DFT (PBE) run on tetragonal Ba₂ZrPbO₆ (P4/mmm) finished: lattice parameter a = 4.294 Å, unit cell dimension c = 8.550 Å, crystal density = 7.047 g/cc, nearest-neighbor distance averaged over all atoms = 2.301 Å, distance from zirconium to the closest atom in its first coordination shell = 2.081 Å, longest center-to-vertex distance in the Zr coordination polyhedron = 2.147 Å
DFT (PBEsol) run on GeSi9 (Cm), at 6 GPa finished: lattice parameter a = 12.56 Å, unit cell dimension b = 3.795 Å, unit cell dimension c = 9.275 Å, crystal density = 2.810 g/cc, nearest-neighbor distance averaged over all atoms = 2.313 Å, distance from silicon to the closest atom in its first coordination shell = 2.307 Å
DFT (PBEsol) run on orthorhombic HfNiSi₂ (Pmm2), at 5 GPa finished: lattice parameter a = 3.698 Å, unit cell dimension b = 12.68 Å, unit cell dimension c = 4.779 Å, crystal density = 8.694 g/cc, nearest-neighbor distance averaged over all atoms = 2.414 Å, distance from silicon to the closest atom in its first coordination shell = 2.308 Å
DFT (PBEsol) run on SnGe3Si2N8 (Pm), +0.8% biaxial strain in the (001) plane finished: lattice parameter a = 8.007 Å, unit cell dimension b = 3.102 Å, unit cell dimension c = 8.056 Å, crystal density = 4.819 g/cc, nearest-neighbor distance averaged over all atoms = 1.804 Å, distance from silicon to the closest atom in its first coordination shell = 1.744 Å
DFT (PBE) run on orthorhombic Ta₅NbC₆ (Pmmm), -1.5% biaxial strain in the (001) plane finished: lattice parameter a = 3.115 Å, unit cell dimension b = 4.416 Å, unit cell dimension c = 9.593 Å, crystal density = 13.46 g/cc, nearest-neighbor distance averaged over all atoms = 2.208 Å, distance from carbon to the closest atom in its first coordination shell = 2.208 Å
PBE+D3(BJ) run on trigonal MoReS₄ (P3̄m1), at 2 GPa finished: lattice parameter a = 3.119 Å, unit cell dimension c = 23.46 Å, crystal density = 6.899 g/cc, nearest-neighbor distance averaged over all atoms = 2.390 Å, distance from sulfur to the closest atom in its first coordination shell = 2.380 Å, longest center-to-vertex distance in the S coordination polyhedron = 2.411 Å
DFT (PBE) run on orthorhombic Pb₂TiRuO₆ (Pmm2), +1.6% biaxial strain in the (001) plane finished: lattice parameter a = 4.018 Å, unit cell dimension b = 8.149 Å, unit cell dimension c = 3.926 Å, crystal density = 8.518 g/cc, nearest-neighbor distance averaged over all atoms = 2.067 Å, distance from lead to the closest atom in its first coordination shell = 2.556 Å
DFT (PBE) run on Li7VSn (Cmmm) finished: lattice parameter a = 9.154 Å, unit cell dimension b = 14.46 Å, unit cell dimension c = 4.836 Å
DFT (PBE) run on hexagonal HfFe₆Si₆ (P6/mmm) (remark: not the ground state) finished: lattice parameter a = 4.894 Å, unit cell dimension c = 7.767 Å, crystal density = 7.032 g/cc, nearest-neighbor distance averaged over all atoms = 2.421 Å
PBE+U run on rhombohedral LiSr₅V₄O₁₅ (R3̄m) finished: lattice parameter a = 5.508 Å, unit cell dimension c = 34.04 Å
DFT (PBEsol) run on zinc blende aluminum monophosphide, +3% biaxial strain in the (111) plane finished: lattice parameter a = 5.553 Å, crystal density = 2.252 g/cc, nearest-neighbor distance averaged over all atoms = 2.373 Å, distance from aluminum to the closest atom in its first coordination shell = 2.373 Å, longest center-to-vertex distance in the Al coordination polyhedron = 2.415 Å, ε⊥ (normal to the (111) plane) = -1.600 % [experimental value: unstrained AlP (cubic, F-43m): a = 5.46 Å; unstrained AlP (zincblende, F-43m): density 2.401 g/cm³]
DFT (PBE) run on tetragonal Fe₈Co₇Ni (P4/mmm), +1% biaxial strain in the (001) plane finished: lattice parameter a = 2.875 Å, unit cell dimension c = 22.37 Å, crystal density = 8.243 g/cc, nearest-neighbor distance averaged over all atoms = 2.465 Å, distance from cobalt to the closest atom in its first coordination shell = 2.451 Å, longest center-to-vertex distance in the Co coordination polyhedron = 2.474 Å
DFT (PBEsol) run on orthorhombic AuCuSn₈ (C222), +1% uniaxial strain along [100] finished: lattice parameter a = 6.500 Å, unit cell dimension b = 11.54 Å, unit cell dimension c = 6.438 Å, crystal density = 8.320 g/cc, nearest-neighbor distance averaged over all atoms = 2.774 Å, distance from gold to the closest atom in its first coordination shell = 2.855 Å
DFT (LDA) run on AgIn (P4/mmm) finished: lattice parameter a = 3.040 Å, unit cell dimension c = 4.125 Å, crystal density = 9.701 g/cc, nearest-neighbor distance averaged over all atoms = 2.979 Å, distance from indium to the closest atom in its first coordination shell = 2.979 Å, longest center-to-vertex distance in the In coordination polyhedron = 3.040 Å
DFT (r2SCAN) run on monoclinic Sn₃GeSi₃ (Cm) finished: lattice parameter a = 13.83 Å, unit cell dimension b = 4.202 Å, unit cell dimension c = 12.72 Å, crystal density = 4.633 g/cc, nearest-neighbor distance averaged over all atoms = 2.479 Å, conventional unit cell angle β = 95.76 deg
DFT (PBE) run on tetragonal TiCoGa₅ (P4/mmm), at 6 GPa finished: lattice parameter a = 4.016 Å, unit cell dimension c = 6.428 Å, crystal density = 7.294 g/cc, nearest-neighbor distance averaged over all atoms = 2.504 Å, distance from gallium to the closest atom in its first coordination shell = 2.399 Å, longest center-to-vertex distance in the Ga coordination polyhedron = 2.840 Å